DFT results

We ran hybrid DFT (HSE06) on Fe₄CoPd₃ (P4/mmm) (remark: doubtful: it relaxed to a cell whose proportions differ from the given one's by over 8%) and found that its formation energy per atom is -0.36 eV atom⁻¹.